| Formula | Symmetry | System | Method | Remark | Result |
|---|---|---|---|---|---|
| amorphous ternary oxide containing indium and gallium in a mole ratio of 3 to 1 | - | In atom (neighbours O at 2.08, 2.11, 2.16, 2.17 and 2.30 Å; nearest metal In at 3.33 Å; 2.34 Å from the defect) at an O vacancy (charge +1; the missing O was bonded to 3 In; nearest metals In at 2.1 Å, In at 2.3 Å, In at 2.4 Å, In at 2.8 Å and Ga at 3.7 Å) | HSE06 on r2SCAN geometries | a learned potential made the glass; it may ionize in a larger cell; this form is never the stable one in HSE06 | s-projected atomic spin population (PAW sphere) 0.024 electrons; α minus β p-electron population in the atom's PAW sphere 0.018 electrons; d-orbital spin population in the atom's PAW sphere 0.006 electrons |
| Si2N2O | Cmc21 | H migration by the interstitial mechanism, path: the lowest for long-range travel along one line, charge -1 | DFT (PBEsol) | a rival form or path lies close; not checked against measurements | minimum eigenvalue of ΔP_ij = P_ij(saddle) − ⟨P_ij(ground state)⟩, averaged over orientations, P being the elastic dipole tensor (positive for expansion) -6.7 eV; middle principal value of the elastic dipole difference between the transition state and the orientational average of the ground state, positive for expansion -2.4 eV; ΔP_max, largest principal elastic dipole of the transition state after subtracting the orientation-averaged ground-state dipole (positive for dilatation of the crystal) -0.4 eV |
| Mo(110)-(2×1)-O (θ = 1/2, 3-fold hollow sites) | - | Al atom (bonded to 3 Cl, and to O of the surface) of intact adsorbed AlCl3, adsorbate coverage of 0.89 per nm² | r2SCAN ΔSCF on r2SCAN+rVV10 geometries | not checked against measurements; at best metastable, as a reacted form is lower | Al 2p3/2 chemical shift from aluminum bonded to 3 Cl in the free AlCl₃ molecule, vacuum-referenced by adding the adsorbate-free surface's work function -2.44 eV; Al 2p3/2 BE shift due to initial-state effects, relative to Al with bonds to 3 Cl in AlCl₃ vapor, with the adsorbate-free surface's WF added -0.27 eV; screening contribution ΔE_scr to the Al 2p3/2 XPS shift from Al with 3 Cl nearest neighbours in AlCl₃ vapour, after adding the surface's pre-adsorption work function -2.17 eV |
| amorphous InGaZnO4 of low density (4.75 g/cm³) | - | O atom (bonded to 1 In and 2 Ga; 2.99 Å from the defect) at interstitial H (charge -1; as H on metal; nearest metals In at 1.9 Å, In at 1.9 Å, Ga at 3.2 Å, Ga at 3.2 Å and Zn at 3.3 Å) | LAK on r2SCAN geometries | such values missed their lab check; a learned potential made the glass; usually not the lowest form at this charge; includes a lasting rearrangement of the glass | ¹⁷O QCC (C_Q) 4.82 MHz |
| hydrolytic Si–O bond scission of SiF₃-OH by H₃O⁺ in aqueous acid | - | with 3 extra explicit water molecules and 1 M etchant, via an associative route | DLPNO-CCSD(T)/CBS//B3LYP-D4 plus ωB97M-V/SMD solvation | this method missed its lab check; probably too high, as the hydronium must stay beside the bond | G(reactant complex) − G(separated reactants) at 25 °C 32.4 kJ/mol; G(TS1) − G(separated reactants) for Si–O formation at 25 °C 59.8 kJ/mol; Gibbs free energy of the first intermediate (adduct) relative to the separated reactants at 25 °C 53.0 kJ/mol; Gibbs free energy change from the isolated reactants to the second transition state (involving 2 H transfers) at 25 °C 82.4 kJ/mol; second-intermediate free energy referenced to the free reactants (adduct, 25 °C) 52.5 kJ/mol; ΔG(TS3, Si–O cleavage) vs. separated reactants at 25 °C 61.2 kJ/mol |
| bare bixbyite In2O3(111) | - | ligand transfer O* + CCl4 → O-CCl3* + Cl*, which hands Cl to a top In atom (originally bonded to 5 O), 1.78 nm² cell | transition-state theory on r2SCAN+rVV10 | not checked against measurements; a lower path may exist; the ligand ends on another atom | log10 of the reaction rate per free site (s⁻¹) from the gas at 1 Torr and 150 °C 4.3; log10 of the reaction rate per free site (s⁻¹) from the gas at 1 Torr and 250 °C 3.9; log10 of the reaction rate per free site (s⁻¹) from the gas at 1 Torr and 350 °C 3.7; log10 of the surface reaction rate constant in s⁻¹ at 150 °C, from the adsorbed state 5.5; log10 of the surface reaction rate constant in s⁻¹ at 250 °C, from the adsorbed state 7.0; log10 of the surface reaction rate constant in s⁻¹ at 350 °C, from the adsorbed state 8.0 |
| [Ru(H₂O)₆]²⁺ + SO₄²⁻ = [Ru(SO₄)(H₂O)₅] + H₂O (aqueous) | - | ligand, in any protonation state: sulfate | ωB97M-V/SMD//B3LYP-D4 with 12 explicit outer waters | this method missed its lab check; the method's mean absolute error on like measurements is 1.8 log units; a structure keeps a stray imaginary mode | log10 of the association constant at 25 °C 4.0; ΔG° of reaction at 25 °C -22.7 kJ/mol |
| model 2 of the a-SiO₂/a-InGaZnO₄ interface with a nearby oxygen vacancy | - | 0.5 Å from interface 2 in a-SiO₂, coordinated by 1 Si and 2 Zn, E_F at the a-InGaZnO₄ VBM, chemical potential referenced to O₂ molecules | r2SCAN meta-GGA | one site in one model; includes a wider rearrangement of the stack; not converged with the cell's size; not checked against measurements | E^f (q = +2) 1.39 eV |